Computed values

| Compound | Symmetry | System | Method | Remark | Result |
|---|---|---|---|---|---|
| monoclinic SnAg5Se6 | C2/m | V_Ag^× center (site 1 of 3), pure-element reservoirs, 36-atom supercell | DFT-PBEsol | - | E_form 0.35 eV |
| tetragonal Sn5AuP4 | I4/mmm | - | PET-MAD-S 1.6 (machine-learned potential) | - | cell volume per atom 21.8 Å³ per atom |
| tetragonal UPS | P4/nmm | V_P^× center, 24-atom simulation cell | DFT-r2SCAN | doubtful | total spin moment m_s of the cell 18.42 Bohr magnetons |
| monoclinic Ga2Pd6Sc | C2/m | (100)-oriented surface, 7.6 Å thick | PET-OMAD-S (machine-learned potential) | - | surface energy 1.40 J/m^2 |